Within GGA-PBEsol, Ga incorporated on the Ge sublattice (GaGe) (site 1 of 4) in NiPd2CoGe4 in Pm (25% Ga) is found to have a density of states within about 0.4 eV of the Fermi level of 0.366 states/eV per atom.
Within r2SCAN meta-GGA, Mg2Hg in Pnma is found to have a density of states within about 0.4 eV of the Fermi level of 0.320 states/eV per atom.
Within GGA-PBE, ruthenium metal (Ru) in Cmcm is found to have a density of states within about 0.4 eV of the Fermi level of 0.799 states/eV per atom.
A neutral Al-on-Cu antisite (site 2 of 2) in Cu3Al in P4/mmm (32-atom cell) was studied in PBE+D3(BJ), where its density of states within about 0.4 eV of the Fermi level equals 0.295 states/eV per atom.
Within GGA-PBE, In2Ni3Sb2 in Cm is found to have a density of states within about 0.4 eV of the Fermi level of 0.475 states/eV per atom.
Neutral antisite Sn on the Si sublattice (SnSi) (next to 4 Si) in Si4GeSn3 in R3m (32-atom cell) was studied in RPBE, where its density of states within about 0.4 eV of the Fermi level equals 0.130 states/eV per atom.
Within WC, rock-salt niobium(IV) carbide is found to have a density of states within about 0.4 eV of the Fermi level of 0.372 states/eV per atom.
Within r2SCAN meta-GGA, WTaSe3Te in P3m1 (remark: doubtful) is found to have a density of states within about 0.4 eV of the Fermi level of 0.397 states/eV per atom.
Within LAK, a neutral Se vacancy defect (VSe) (site 3 of 3) in W2Ta2S5Se3 in Cm (24-atom cell) is found to have a density of states within about 0.4 eV of the Fermi level of 0.292 states/eV per atom.
Zr8C3N5 in Cm was studied in r2SCAN meta-GGA, where its density of states within about 0.4 eV of the Fermi level equals 0.270 states/eV per atom.
Within r2SCAN+rVV10, IrRuBr6 in P-31m is found to have a density of states within about 0.4 eV of the Fermi level of 0.321 states/eV per atom.
Within PBE+D3, CSi3 in P-4m2 is found to have a density of states within about 0.4 eV of the Fermi level of 0.128 states/eV per atom.
Within vdW-DF-cx, C substituting for N (site 1 of 4) in Ti6NbN7 in R-3m (14.3% C) is found to have a density of states within about 0.4 eV of the Fermi level of 0.415 states/eV per atom.
Within GGA-PBEsol, WTaTi2N4 in P3m1 is found to have a density of states within about 0.4 eV of the Fermi level of 0.400 states/eV per atom.
TbLaCo4 in F-43m was studied in GGA-PBEsol, where its density of states within about 0.4 eV of the Fermi level equals 2.113 states/eV per atom, its spin polarisation near the Fermi level equals -61.50 % and its largest spin moment on one atom equals 5.843 μB.
Al incorporated on the Au sublattice (AlAu) in InCuAuCo in F-43m (12.5% Al) was studied in GGA-PBE, where its density of states within about 0.4 eV of the Fermi level equals 0.720 states/eV per atom.
Within PBE+D3(BJ), a neutral Te vacancy defect (VTe) (site 3 of 3) in Zr2SeTe3 in P3m1 (24-atom cell) is found to have a density of states within about 0.4 eV of the Fermi level of 0.441 states/eV per atom.
A neutral S vacancy defect (VS) (next to 2 Mo and 1 W) in MoW2NbS8 in Pmm2 (24-atom cell) was studied in rev-vdW-DF2, where its density of states within about 0.4 eV of the Fermi level equals 0.302 states/eV per atom.
A neutral C vacancy defect (VC) (site 3 of 3) in Ti8C5 in R-3m (26-atom cell) was studied in r2SCAN meta-GGA, where its density of states within about 0.4 eV of the Fermi level equals 0.541 states/eV per atom.
Se incorporated on the P sublattice (SeP) (8-fold site) in alpha-tungsten diphosphide (1 in 24) was studied in GGA-PBEsol, where its density of states within about 0.4 eV of the Fermi level equals 0.308 states/eV per atom.
C substituting for N (next to 6 Zr) in HfZr5N6 in C2/m (8.33% C) was studied in r2SCAN+rVV10, where its density of states within about 0.4 eV of the Fermi level equals 0.306 states/eV per atom.
Within GGA-PBE, a neutral Ge vacancy defect (VGe) (next to 1 Ge and 3 Sn) in SnGe2 in P3m1 (24-atom cell) is found to have a density of states within about 0.4 eV of the Fermi level of 0.260 states/eV per atom.
Ga2NP in P3m1 was studied in LDA+SOC, where its density of states within about 0.4 eV of the Fermi level equals 0.080 states/eV per atom.
A neutral native C interstitial (C_i) in tantalum monocarbide (TaC) in P63mc (32-atom cell) was studied in GGA-PBE, where its density of states within about 0.4 eV of the Fermi level equals 0.340 states/eV per atom.